First-principles data

Compound & Symmetry & System & Theory & Remark & Result \\
\hline
FeNiSSe & Pmm2 & -1% biaxial strain in the (001) plane & rev-vdW-DF2 & - & volume 17.1 Å³ per atom \\
Ge$_2$SSe & Pm & +3% biaxial strain in the (001) plane & r2SCAN+rVV10 & - & lattice constant a 4.623 Å; lattice constant b 7.640 Å; lattice constant c 10.62 Å; density 4.538 g/cm³; mean distance to the nearest neighbour 2.471 Å; shortest distance from S to its first shell of neighbours 2.414 Å \\
rock-salt ZrN & Fm-3m & -1.5% biaxial strain in the (001) plane & PBEsol & - & density of states within about 0.2 eV of the Fermi level 0.320 states/eV per atom; mean Fermi velocity 10.39 10⁵ m/s; energy relative to the unstrained cell 11.74 meV/atom; mean in-plane stress, positive in tension -10.75 GPa \\
CoNiPI & P3m1 & - & r2SCAN & doubtful & density of states within about 0.2 eV of the Fermi level 0.565 states/eV per atom \\
GeSi2 & C2/m & +3% biaxial strain in the (001) plane & PET-MAD-S 1.6 (machine-learned potential) & without LO-TO splitting & highest zone-center phonon 474 cm⁻¹ \\
CdZnSeTe & Pmm2 & +2% biaxial strain in the (001) plane & LDA & - & volume 27.1 Å³ per atom \\
BiSb$_3$Se$_2$Te$_4$ & Cm & +1.6% biaxial strain in the (001) plane, other dimensions held & MS2 & - & theoretical smallest direct gap 0.247 eV \\
PbFeCO$_4$ & Cmce & - & PBE+U & - & magnetic moment 0.00 μB per atom \\
AuBi$_3$ & P4/mmm & at 4 GPa & PBE+D3(BJ) & - & density of states within about 0.2 eV of the Fermi level 0.446 states/eV per atom; mean Fermi velocity 11.21 10⁵ m/s \\
WSTe & P3m1 & - & HSE06 & - & theoretical band gap 0.00 eV \\
TiPb$_2$TaO$_6$ & Fm$\bar{3}$m & - & SevenNet-0 (machine-learned potential) & - & bulk modulus 175 GPa \\
PtSe$_2$ & P6$_3$/mmc & - & MACE-MPA-0 (machine-learned potential) & doubtful: it includes the strain energy of another functional's geometry & energy relative to the octahedral (1T) structure 358.5 meV/atom \\
InAl3N4 & P3m1 & at 15 GPa & PBEsol & - & hole mass (harmonic mean over directions) 0.758 m_e \\
YCI & - & 2D slab, +4.5% uniaxial strain in its plane, at right angles to a shortest lattice vector, other dimensions held & LDA & - & theoretical band gap 0.00 eV \\
Y$_4$PTe$_3$ & Pm$\bar{3}$m & - & PBEsol & - & volume 26.5 Å³ per atom \\
CdI2-type MgI$_2$ & - & -1.2% biaxial strain in the (0001) plane & GW (G₀W₀@PBE) & - & theoretical band gap 5.01 eV \\
Ba$_2$FeNbO$_6$ & P4/mmm & +1.5% biaxial strain in the (001) plane, other dimensions held & PBEsol & - & theoretical band gap 0.00 eV \\
Pb$_2$SSe & - & 2D slab, +1% biaxial strain in its plane & LDA & - & energy relative to the unstrained cell 2.347 meV/atom; mean in-plane stress, positive in tension 0.869 N/m \\
TaO$_2$F & P4/mmm & +1.5% uniaxial strain along [110] & PBEsol & - & lattice constant a 3.873 Å; lattice constant c 4.061 Å; density 6.326 g/cm³; mean distance to the nearest neighbour 1.960 Å; shortest distance from O to its first shell of neighbours 1.936 Å; longest distance from O to its first shell of neighbours 1.936 Å \\
LuNbO$_4$ & P$\bar{4}$m2 & - & PBE & - & volume 11.5 Å³ per atom \\
O3-LiNiO$_2$ & - & +1.2% biaxial strain in the (0001) plane & PBEsol & - & magnetic moment 0.25 μB per atom \\
TlPbI$_3$ & Pm$\bar{3}$m & - & MS2 & - & lowest optical phonon at the zone centre (negative if imaginary) -39.98 cm⁻¹ \\
ε-TiH2 & I4/mmm & +0.8% biaxial strain in the (001) plane & r2SCAN & - & lowest optical phonon at the zone centre (negative if imaginary) 1064 cm⁻¹ \\
La$_4$Ni$_3$O$_8$ & I4/mmm & +2% biaxial strain in the (100) plane, other dimensions held & PBE & - & mean distance to the nearest neighbour 2.175 Å; shortest distance from La to its first shell of neighbours 2.383 Å; longest distance from La to its first shell of neighbours 2.693 Å \\
In$_2$Al$_3$P$_3$As$_2$ & R3m & +2.4% biaxial strain in the (0001) plane & SCAN & - & electron effective mass 0.12 electron masses \\
V$_3$MoO$_6$ & R3 & -1.2% uniaxial strain along [0001] & PET-OMat-S (machine-learned potential) & doubtful: it relaxed to a cell whose proportions differ from the given one's by over 8% & energy relative to the unstrained cell 0.842 meV/atom; uniaxial stress, positive in tension -1.960 GPa \\
La2Fe2Zn3Sn & Cmcm & - & PBE & - & magnetic moment 0.00 μB per atom \\
Na$_3$Mn$_2$VO$_8$ & P$\bar{3}$m1 & - & PBE+U & - & formation energy -1.80 eV per atom \\
AlCl3 & - & 2D slab, +2% biaxial strain in its plane & PBEsol & without LO-TO splitting & highest zone-center phonon 487 cm⁻¹ \\
Heusler FeCo2Ge & Fm-3m & at 7.5 GPa & PBE & doubtful & density of states within about 0.2 eV of the Fermi level 0.817 states/eV per atom; spin polarisation near the Fermi level -53.77 % \\
SnWO$_5$ & Pm & +2.4% uniaxial strain along [100] & PBE & - & energy relative to the unstrained cell 2.668 meV/atom; uniaxial stress, positive in tension 2.345 GPa \\
WSSe & - & 2D slab, +3.2% biaxial strain in its plane & PBEsol & doubtful & ionization energy 5.14 eV \\